DFT results

GaAl₄P₅ [R3m]; r²SCAN+D3(BJ); static dielectric constant: 9.8